Computed values

| Crystal | Symmetry | Theory | Remark | Density of electronic states g(E) within roughly 0.2 eV on either side of the Fermi level [states/eV per atom] |
|---|---|---|---|---|
| orthorhombic WTeO<sub>6</sub> | #25 | r2SCAN | doubtful | 0.033 |